Compound & Symmetry & System & Theory & Remark & Result \\
\hline
Ir1 Zr1 & #51 & - & r2SCAN & doubtful: two programs disagree under PBEsol & reflectance R at λ = 589 nm 54.86 %; refractive index n (λ = 589 nm) 3.313; Im(ñ) at 589 nm 3.280 \\
SnTiSe4 & P-42c & on the lattice of SnGeSe4 & PBEsol & - & reflectance R at λ = 589 nm 38.09 %; refractive index n (λ = 589 nm) 3.666; Im(ñ) at 589 nm 1.383; refractive index n (λ = 193 nm) 1.532; Im(ñ) at 193 nm 1.565 \\
B1 O1 P1 V1 & #129 & - & PBEsol & - & reflectance R at λ = 589 nm 46.82 %; refractive index n (λ = 589 nm) 2.991; Im(ñ) at 589 nm 2.563; refractive index n (λ = 193 nm) 1.597; Im(ñ) at 193 nm 2.048 \\
C2 Cr1 N2 Nb3 & #156 & lattice fixed to that of Nb$_3$MoC$_2$N$_2$ & MS-B86bl & - & reflectance R at λ = 589 nm 44.95 %; refractive index n (λ = 589 nm) 3.684; Im(ñ) at 589 nm 2.197; refractive index n (λ = 193 nm) 1.895; Im(ñ) at 193 nm 2.327 \\